DFT results

crystal & case & functional & remark & result \\
\hline
Rh_4 on Si(111):CH₃, one CH₃ per outermost Si atom & lowest-lying isomer found, unreacted with the support & DFT-PBEsol & the same calculation in r2SCAN+rVV10 missed its lab check; rests on an intact structure that is metastable against reacting with the surface & energy per atom relative to the bulk metal 3.18 eV; per-atom atomisation energy of the adsorbed cluster into gas-phase atoms, leaving the clean slab 3.49 eV \\
adsorbed nickel cluster of 5 atoms on the clean Ti-terminated TiN(111) surface & lowest-lying isomer found, unreacted with the support & r2SCAN+rVV10 & this method missed its lab check; the slab's magnetism may be an artefact & energy per atom relative to the bulk metal 0.04 eV; per-atom atomisation energy of the adsorbed cluster into gas-phase atoms, leaving the clean slab 4.81 eV; E_3 + E_2 − EN (adsorbed clusters, N the total number of atoms) 0.62 eV \\
Ru_3 cluster on α-cristobalite SiO₂(101) functionalized with F at 4.9 per nm² & lowest-lying isomer found, unreacted with the support & DFT-PBEsol & the same calculation in r2SCAN+rVV10 missed its lab check; rests on an intact structure that is metastable against reacting with the surface & energy per atom relative to the bulk metal 4.39 eV; per-atom atomisation energy of the adsorbed cluster into gas-phase atoms, leaving the clean slab 3.38 eV \\
4-atom ruthenium nucleus on the clean monoclinic HfO₂(1̄11) surface & lowest-lying isomer found, unreacted with the support & r2SCAN+rVV10 & this method missed its lab check & energy per atom relative to the bulk metal 2.66 eV; per-atom atomisation energy of the adsorbed cluster into gas-phase atoms, leaving the clean slab 4.01 eV; E_2 + E_2 − EN (adsorbed clusters, N the total number of atoms) 2.44 eV \\